{"formula": "the gas-phase reaction HfCpCl3 + SiH(NH2)3 → HfHCl3 + Si(NH2)3(cyclo[CHCHCHCHCH])", "case": "second reactant: a molecular model of a hydride on nitride; surface modeled: silicon nitride", "xc": "PBE0-D3(BJ)//ωB97X-D3(BJ)", "remark": "not checked against measurements", "reaction enthalpy at 298 K [kJ/mol]": 188.5}
{"formula": "gas-phase reaction MoF6 + H2O → MoF5(OH) + HF", "xc": "ωB97M(2)//PBE0-D3(BJ)", "remark": "not checked against measurements", "reaction enthalpy at 298 K [kJ/mol]": 13.8}
{"formula": "gas-phase reaction RhCp(CO)2 → Rh(CO)2 + Cp", "xc": "r2SCAN-D4//PBE0-D3(BJ)", "remark": "not checked against measurements", "reaction enthalpy at 298 K [kJ/mol]": 364.7}
{"formula": "gas-phase reaction CH3NHCHCH2 → CH3NH2 + C2H2", "xc": "optB88-vdW//PBE0-D3(BJ)", "remark": "not checked against measurements", "reaction enthalpy at 298 K [kJ/mol]": 171.0}